According to MACE-MPA-0 (machine-learned potential), the (101) surface of tetragonal BaFe2As2 (space group I4/mmm) (3.7 Å film) has a surface energy σ of 0.95 J m⁻².
According to DFT (PBE), MoW2O9 (space group Cmmm) (remark: doubtful: the cell and its end members may not have kept one structure) has an E_mix (ref. WO3 and MoO3, both P6/mmm) of 0.971 meV per atom.